DFT results

r2SCAN+rVV10 predicts that AsBa2PSi (Pmmn) has a reflectance trough wavelength of 560 nm and a reflectivity at the dip wavelength of 28 %.